First-principles data

CdI2-type platinic oxide, nanosheet, 2 layers by PBE+D3(BJ) → electron affinity 5.4 eV
antifluorite Li2Se (Fm-3m), (111) surface, 6.9 Å film by r2SCAN → electron affinity 1.1 eV
Hf2Sn2Se5S3, sheet by SCAN → electron affinity 6.2 eV
ordered In0.5Ga0.5Se (Cm, #8), nanosheet, 3 layers by HSE06@PBE (remark: doubtful) → electron affinity 3.7 eV
MgSn5O6 (Cm), sheet, 2 layers by LDA (remark: doubtful) → electron affinity 3.5 eV
Mg3Zn2O5 (I4/mmm), (110) surface, 6.4 Å film by PBE → electron affinity 2.7 eV
ordered GaTe0.5Se0.5 (P3m1, #156), nanosheet, 2 layers by PBE+D3(BJ) (remark: doubtful) → electron affinity 3.9 eV
zinc antimonate (001) (P42/mnm, #136), 18.7 Å film by PBE+D3 → electron affinity 6.3 eV